DFT results

| compound | space group | method | formation energy [eV/atom] |
|---|---|---|---|
| stannite Cu2CdGeSe4 | - | PET-OMAD-S (machine-learned potential) | -0.3 |
| orthorhombic RuIrNi2Al5 | Pmm2, #25 | PET-OMat-S (machine-learned potential) | -0.3 |